- Ba7BiSb2O2 in I4/mmm, neutral Sb vacancy, 24-atom cell, from the pure elements: r²SCAN+D3(BJ) energy of formation 4.5 eV
- Ta2PtS4Se2 in C2/m, monoclinic: HSE06+D3(BJ) N(E) within ~0.2 eV of EF 0.117 states/eV per atom
- Cd2OSe in Cmc21, orthorhombic, (100) surface, 9.3 Å film: r²SCAN+D3(BJ)-ATM (remark: doubtful: it includes the strain energy of another functional's geometry) surface energy per unit area 0.7 J/m²
- BiCa2F in P21/c, monoclinic, (110) surface, 10.6 Å film: DFT-HSE06 IP 4.1 eV